monoclinic Ga$_3$Ir$_2$Mg$_2$ in #12 by r2SCAN meta-GGA -> lattice constant a 9.492 Å, lattice constant b 3.873 Å, lattice constant c 6.882 Å, density 9.042 g/cm³, mean distance to the nearest neighbour 2.563 Å, β of the conventional cell 111.2 °
rhombohedral Co$_3$W in #166 by r2SCAN meta-GGA -> lattice constant a 5.052 Å, lattice constant c 18.50 Å, density 13.18 g/cm³, mean distance to the nearest neighbour 2.480 Å